First-principles data

* InGaAsBi (11-20) surface [No. 160], 11.0 Å thick film: PET-OMat-S (machine-learned potential) γ_surf 0.4 J m⁻²
* wurtzite ZnS [P63mc], (10-10) surface, 6.7 Å film: LAK (remark: doubtful: it includes the strain energy of another functional's geometry) γ_surf 0.5 J m⁻²
* ScInO3 (0001) surface [No. 148], 9.6 Å thick film: PBEsol γ_surf 1.2 J m⁻²
* MnPBr (1 0 0) surface [No. 29], 11.7 Å thick film: PBE (remark: not the ground state) γ_surf -0.4 J m⁻²
* epsilon-FeSi-type nickel monosilicide (0 0 1) surface, 6.7 Å thick film: PBE γ_surf 1.1 J m⁻²
* B20 rhodium germanide (0 0 1) surface [No. 198], 4.8 Å thick film: PBE (remark: doubtful: it includes the strain energy of another functional's geometry) γ_surf 1.0 J m⁻²
* ZnSn2O5 [Cmcm], (001) surface, 5.1 Å film: MACE-MPA-0+D3(BJ) (machine-learned potential) γ_surf 1.9 J m⁻²
* HfZrN2 (0 1 0) surface [No. 12], 6.5 Å thick film: r2SCAN (remark: doubtful: it includes the strain energy of another functional's geometry) γ_surf 2.9 J m⁻²
* GaBP2 (11-20) surface [No. 156], 3.5 Å thick film: PBE+D4 (remark: doubtful: it includes the strain energy of another functional's geometry) γ_surf 0.7 J m⁻²
* TiRuO4 [Cmmm], (100) surface, 9.7 Å film: PET-OMat-S (machine-learned potential) γ_surf 1.0 J m⁻²
* Te2GeO6 (0 1 0) surface [No. 14], 10.3 Å thick film: SevenNet-l3i5 (machine-learned potential) γ_surf 0.7 J m⁻²
* rock-salt HfN [Fm-3m], (001) surface, 6.8 Å film: PBE γ_surf 1.4 J m⁻²